Simulation summary

We ran DFT (PBE) on rhombohedral ZnSnO3 in R3c, no. 161 (under biaxial strain of +1% in the (0001) plane) and found that its lowest zone-center optical phonon frequency (negative if imaginary) is 98.71 cm⁻¹.

We ran optB88-vdW on tetragonal B2Te5 in I4/m, no. 87 and found that its reciprocal of the direction-averaged inverse hole effective mass is 0.301 mₑ.

When cubic Mg2HfZrO6 in Fm-3m, no. 225 is calculated with SevenNet-0 (machine-learned potential), the ΔH_f is -2.55 eV/atom.

We ran DFT-LDA on MgCd4Se2Te3 in I-4m2 (-1.5% uniaxial strain along [110]) and found that its mean atomic volume is 30.6 Å³ per atom.

We ran MACE-MPA-0 (machine-learned potential) on trigonal TaMo5N6 in P3m1, no. 156 and found that its ΔH_f is -0.31 eV/atom.

We ran MACE-MPA-0 (machine-learned potential) on HfCo3C2 in P6/mmm and found that its compression modulus is 316 GPa.

We ran r2SCAN meta-GGA on tetragonal HfTi6N7 in I4/mmm, no. 139 (+2% biaxial strain parallel to (001), zero out-of-plane strain) and found that its mean NN distance is 2.109 angstrom, its shortest Hf–X distance (X in the first shell) is 2.189 angstrom and its longest center-to-vertex distance in the Hf coordination polyhedron is 2.211 angstrom.

We ran r2SCAN meta-GGA on an isolated sheet of CoCl2 (uniaxial Δa/a_0 = +4%, with a the shortest lattice vector) and found that its E_vac − E_VBM is 7.02 eV.

We ran B3LYP on tetragonal Pb2HfTiO6 in P4mm, no. 99 and found that its theoretical smallest direct gap is 4.397 eV.

We ran DFT (PBE) on rhombohedral Li2TaSbO6 in R3, no. 146 (pressurized to 6 GPa) and found that its ε(0) is 22.2.

When an isolated sheet of GaTe (under an in-plane biaxial strain of +2%) is calculated with r2SCAN meta-GGA, the electron affinity χ is 3.80 eV.

When orthorhombic LiHO in Pmc21, no. 26 is calculated with r2SCAN meta-GGA (remark: doubtful), the reciprocal of the direction-averaged inverse hole effective mass is 2.052 mₑ.